aqueous [Cu(C6H18N4)(H2O)]²⁺, square pyramidal, doublet, ligand bound by 4 amine N; ligand, in any protonation state: triethylenetetramine | ωB97M-V/SMD//B3LYP-D4 with no outer waters | IAO partial charge of Cu: 1.28 e | intrinsic atomic orbital charge on the triethylenetetramine ligand: 0.67 e | net IAO charge on the coordinated water molecule: 0.04 e | maximum hydrogen IAO charge: 0.425 e | unpaired spin population on the Cu atom: 0.65